Calculated properties

According to vdW-DF, a neutral Mo vacancy defect in WMoS3Se in P3m1, No. 156 (periodic cell with 24 atoms) (remark: doubtful: the moment doesn't fit the electron count, so bands are partly filled on this k-mesh) has a total spin moment per cell of 1.109 Bohr magnetons and a maximum site-projected spin moment of 0.155 Bohr magnetons.
According to DFT (PBEsol), substitutional Al on the Ge site (site 5 of 5) in SiGe5N8 in Pm, No. 6 (substituted fraction x = 1/10) (remark: doubtful: the moment doesn't fit the electron count, so bands are partly filled on this k-mesh) has a total spin moment per cell of 0.777 Bohr magnetons and a maximum site-projected spin moment of 0.158 Bohr magnetons.